Fe3TeO6 (space group R3) by PET-OMat-S (machine-learned potential) (remark: without LO-TO splitting) → highest-frequency Γ mode without LO–TO splitting 608 1/cm
In3P2As (space group I-4m2) by PET-OMAD-S (machine-learned potential) (remark: without LO-TO splitting) → highest-frequency Γ mode without LO–TO splitting 314 1/cm